DFT results

| Formula | Case | Method | Remark | Vacancy-mechanism activation energy referenced to Ru self-diffusion, ΔE_m − E_b with E_b positive for attraction [eV] |
|---|---|---|---|---|
| tungsten in place of an ruthenium atom in amorphous Ru₅₀Ta₅₀ | averaged over sites | r²SCAN | this method missed its lab check; a learned potential made the glass; some hops don't start from their lowest state; only 2 sites gave a value; sites were chosen for an easy hop of the host's atom | 0.06 |